Simulation summary

Calculations on the point defect Coᵢ in diamond cubic Si (Fd3̄m, No. 227) (charge 0, spin 1/2, about D3d symmetry, nucleus: Si with 4 Si at 2.36 Å, 5.9 Å from the atom with the most spin, mean of 12 alike) with DFT-HSE06 (remark: not HSE06's ground state; the isotropic part lacks core polarization) yield a smallest-magnitude principal value of the ²⁹Si hyperfine tensor of 4.63 MHz, a ²⁹Si hyperfine parameter A2 (principal values ordered by magnitude) of 4.86 MHz and a silicon-29 hyperfine interaction along the principal axis of strongest coupling of 5.27 MHz.

Calculations on the aqueous-phase reaction of [Ga(H₂PO₄)₂(H₂O)₄]⁺ with H₂PO₄⁻ giving [Ga(H₂PO₄)₃(H₂O)₃] + H₂O (ligand, in any protonation state: phosphate) with PBE0-D3(BJ)/SMD//B3LYP-D4 with 12 explicit outer waters (remark: the same calculation in ωB97M-V/SMD missed its lab check; the method's mean absolute error on like measurements is 3.3 log units) yield a log10 of the stability constant at 25 °C of 1.9.

With RPBE//rev-vdW-DF2, we obtain for the reaction AlI3* → AlI2* + I* on Al-terminated θ-CuAl2(001) precovered with 2.2 dmap per nm² (1.83 nm² cell, dmap: 1-dimethylamino-2-propoxide) (remark: the surface itself rearranges) a barrier height from the adsorbed reactant to the transition state of 0.14 eV.

Calculations on the 48 Zn atoms in amorphous Ga-Zn-O with Ga:Zn = 1:2 (melt-quench model no. 7, without defects) with r2SCAN with semicore states (remark: such values missed their lab check; a learned potential made the glass) yield an average magnitude of the ⁶⁷Zn quadrupole coupling constant C_Q over all Zn atoms of 24.7 MHz and a site-averaged magnitude of the ⁶⁷Zn NMR quadrupolar coupling C_Q (45 sites with 4 O in the first coordination shell) of 23.7 MHz.